Simulation summary

With DFT (PBEsol), we obtain for SrMgNI in P63mc a mean atomic volume of 21.4 A^3/atom.

With r2SCAN meta-GGA, we obtain for HfRhBi in F-43m (fixed HfRhSb cell) a computed band gap E<sub>g</sub> of 0.96 eV.

With DFT-LDA, we obtain for RbMgTlF<sub>4</sub> in I4mm ((001) plane strained biaxially by -2.4%) an energy relative to the unstrained structure of 8.310 meV atom⁻¹ and a mean biaxial stress (tension positive) of -3.504 GPa.

Calculations on Hf<sub>2</sub>Ti<sub>2</sub>GeSi in P4mm with DFT (PBEsol) yield a ΔH<sub>f</sub> of -0.77 eV/atom.

Calculations on carbon diselenide in Cmce (3 GPa) with SCAN+rVV10 yield a mean atomic volume of 23.1 A^3/atom.

Calculations on La<sub>2</sub>Cu<sub>2</sub>Sn in Immm with r2SCAN meta-GGA yield a mean atomic volume of 23.8 A^3/atom.

Calculations on MgCd<sub>2</sub>STe<sub>2</sub> in I-4m2 with DFT (PBEsol) yield a mean atomic volume of 30.5 A^3/atom.

Calculations on ordered Sn<sub>0.5</sub>Si<sub>0.5</sub>O<sub>2</sub> in C222<sub>1</sub> with PET-OMAD-S (machine-learned potential) yield a shear modulus (VRH average) of 15.66 GPa, a Young's modulus (Voigt–Reuss–Hill average) of 30.03 GPa, a Poisson's ratio ν<sub>H</sub> in the Hill approximation of -0.041, a longitudinal wave velocity of the polycrystalline aggregate of 2.880 km s⁻¹, a transverse acoustic velocity v<sub>T</sub> in polycrystalline form of 2.077 km s⁻¹ and a Debye characteristic temperature from elastic data of 264.9 K.